DFT results

In-Ga-O in the amorphous phase (In:Ga at. ratio 1:2), O atom (bonded to 1 In and 3 Ga; 3.75 Å from the defect) at an O vacancy holding two H (charge +2; as one H on metal and a hydroxyl; the missing O was bonded to 1 In and 2 Ga; nearest metals Ga at 1.9 Å, In at 2.2 Å, Ga at 2.5 Å, Ga at 2.8 Å and Ga at 3.6 Å)
functional: r²SCAN
remark: such values missed their lab check; a learned potential made the glass
C_Q (e²qQ/h) of ¹⁷O: 1.47 MHz
quadrupole asymmetry parameter η: 0.52

PtAl [P213], antisite disorder, long-range order parameter 0.00, where 1 is ordered and 0 random
functional: GGA-PBEsol
remark: the lattice partly rebuilt itself on relaxing; a cell changed shape, which a film might not allow; not fully relaxed
rms displacement u_rms of atoms from their lattice sites: 1.14 Å
maximum principal strain relative to the perfect crystal at equal volume, in any cell, ±2 percentage points: 9.5 %

aluminum (Al) [Fm3̄m, cubic], atomic hydrogen adsorbed on the (111) surface, unreconstructed (332) vicinal face with 13.1 Å terraces, close-packed B ledges (triangular microfacets) decorated with one hydrogen atom per 8.5 Å, each attached to 2 Al of the ledge's top edge
functional: GGA-PBEsol
remark: not checked against measurements
ΔE vs. lowest-energy terrace site: -0.01 eV

wurtzite aluminum nitride [P6₃mc, hexagonal], substitutional Zr impurity at the Al site neighboring interstitial N, charge -1, spin 1/2, about C1 symmetry, nucleus: Zr with 5 N at 2.04 to 2.13 Å, part of the defect, 2.04 Å from the atom with the most spin
functional: PBEsol on HSE06 geometries
remark: this charge is never the stable one; the isotropic part is numerically unsure by about 3 MHz; the isotropic part lacks core polarization
isotropic component of the ⁹¹Zr hyperfine tensor: 17.1 MHz

amorphous SiO₂ bearing 4.1 silicon-bound CH₃ groups per square nanometer, O atom (bonded to C and Hf; one of 4 alike) of intact adsorbed Hf(OEt)4, coverage = 0.34/nm2
functional: r2SCAN ΔSCF on r2SCAN+rVV10 geometries
remark: its lab check passed, but had no case like this; one small patch, and a learned potential made the glass
O 1s BE (vs. E_vac of the adsorbate-free surface, one-point calibration to experiment): 535.71 eV
O 1s core-level shift with respect to the substrate line: -1.62 eV
initial-state O 1s chemical shift referenced to the substrate signal: -1.28 eV
final-state component of the O 1s CLS (referenced to the substrate line): -0.34 eV

a-InGaZnO (In:Ga:Zn = 2:1:3), In atom (with a share of the trapped electrons; neighbours O at 2.15, 2.19, 2.24 and 2.24 Å; nearest metal Ga at 2.66 Å; 4.97 Å from the defect) at interstitial H (charge -1; as a hydroxyl; nearest metals Zn at 2.4 Å, Ga at 2.4 Å, In at 2.6 Å, In at 2.8 Å and Zn at 3.0 Å)
functional: r²SCAN
remark: a learned potential made the glass; metals trap two of the electrons, and in HSE06 such forms are almost never as stable as charge +1
number of s electrons gained within the atom's sphere on introducing the defect: 0.06

amorphous Ga-Zn oxide (Ga:Zn = 5:1), O atom (of a hydroxyl; neighbours Ga at 1.92 Å (which has 4 O), Ga at 1.95 Å (5 O); H at 0.993 Å; 0.99 Å from the defect) at interstitial H (charge +1; as a hydroxyl; nearest metals Ga at 2.3 Å, Ga at 2.4 Å, Ga at 2.7 Å, Ga at 2.9 Å and Ga at 3.0 Å)
functional: r²SCAN
remark: such values missed their lab check; a learned potential made the glass
C_Q (e²qQ/h) of ¹⁷O: 5.92 MHz
quadrupole asymmetry parameter η: 0.41

the first transition state in the aqueous cleavage of the In-P bond of In(OH)2(H2O)-PH2 (a cluster model of InP) by acid hydrolysis with H3O⁺, 1 further explicit water, etchant at 1 mol/L, hydrolysis; at this point: 2 H transfers
functional: B3LYP-D4/C-PCM
In–P(leaving group) distance: 2.526 Å
imaginary frequency (absolute value): 1263 cm⁻¹

Si(111), with one OH on each top Si atom, ordered monolayer of the silanetriol C8H20O3Si (O-H* + R-Si(OH)3 → O-Si(OH)2R* + H2O, R = octyl), Γ = 3.13 molecules nm⁻², 2/cell
functional: rev-vdW-DF2
remark: the silanes aren't cross-linked
number of gauche torsions along the tails, Ng: 0 per cell
average number of bonds formed with the substrate: 1 per molecule
average adsorbate–substrate bond length d(Si–O): 1.65 Å

a-InGaZnO (In:Ga:Zn = 3:2:1), O atom (of a hydroxyl; neighbours Ga at 2.04 Å (which has 5 O), Zn at 2.19 Å (5 O), In at 2.21 Å (7 O); H at 0.974 Å; 0.97 Å from the defect) at interstitial H (charge +1; as a hydroxyl; nearest metals Zn at 2.3 Å, Ga at 2.4 Å, In at 2.6 Å, Ga at 3.0 Å and In at 3.0 Å), convolved with a 1 eV broadening function, energies calibrated on the observed peak of ZnO
functional: LAK with a full core hole on r2SCAN geometries
remark: not checked against measurements; a learned potential made the glass
O K-edge absorption cross section at the 1st of 2 peaks: 1.26 Mb
σ_abs at O K-edge peak 2 of 2: 0.58 Mb

ZnInGaO4 [R3m], interstitial Al, ordered model, charge +3
functional: HSE
remark: its small supercell probably lowers the symmetry
d(Al–O) for the 4th nearest O atom: 1.93 Å
spring constant along the line from aluminum to the 4th closest oxygen atom: 2.5 eV/Å²
d(Al–O) for the 5th nearest O atom: 2.13 Å
spring constant along the line from aluminum to the 5th closest oxygen atom: -1.6 eV/Å²
shortest Al–Zn interatomic distance: 2.52 Å
radial force constant of the shortest Al–Zn pair: 5.7 eV/Å²

tungsten (W) [Im3̄m, cubic], vacancy-mediated La diffusion, W-site substitutional–vacancy pair, vacancy also on the W site
functional: r²SCAN
remark: this method missed its lab check on differences between solutes; may not be converged with the cell's size
diffusion activation energy at the equilibrium vacancy concentration: 4.86 eV
extrinsic diffusion activation energy (fixed vacancy concentration): 1.25 eV

amorphous Ga2O3, Ga atom (bonded to 4 O; 2.53 Å from the defect) at an O vacancy (charge +2; the missing O was bonded to 2 Ga; nearest metals Ga at 2.5 Å, Ga at 2.9 Å, Ga at 3.2 Å, Ga at 3.4 Å and Ga at 3.6 Å)
functional: r²SCAN
remark: not checked against measurements; a learned potential made the glass; includes a lasting rearrangement of the glass; without the cell's charged background, about 0.2 eV higher per unit of positive charge; with the core hole its sign may differ
ΔEB(Ga 1s, initial state) with respect to the pristine-film Ga average: 0.49 eV
initial-state gallium 1s core-electron binding energy minus that of the same atom without the defect: 0.35 eV

reaction Ir(cod)(Cp)* → Ir(cyclo[CCHCHCHCH])(cod)* + H* on Ir(111) precovered with 7.4 O per nm², 1.61 nm² cell, cod: 1,5-cyclooctadiene
functional: optB88-vdW//rev-vdW-DF2
remark: the same calculation in rev-vdW-DF2 missed its lab check on clean surfaces' barriers; the barrier may be too high, as the path starts above the reactants' lowest state; any barrier to entering the layer is left out
saddle-point energy with respect to the gaseous reactant: -0.73 eV

fluorinated rutile SnO2(110), with 9.3 F per nm², reaction Sn* + 4 F* + 2 THF(g) → Sn vacancy + SnF4(THF)2(g) at a top Sn atom (originally bonded to 5 O and 1 F), 1.29 nm² cell
functional: RPBE//r2SCAN+rVV10
remark: not checked against measurements; sensitive to the slab's thickness
overall reaction energy per removed atom: 1.90 eV

single tantalum atom in place of Co in the top plane of the ferromagnetic Co (0001) surface
functional: r2SCAN+rVV10 on rescaled rev-vdW-DF2 geometries
remark: the same calculation in rev-vdW-DF2 missed its lab check on pure metals
E_sub (Ta from Ta(s), Co to FM Co(s)): 0.58 eV
segregation energy relative to the equivalent site 4.0 Å below the surface (negative if this site is favored): 0.06 eV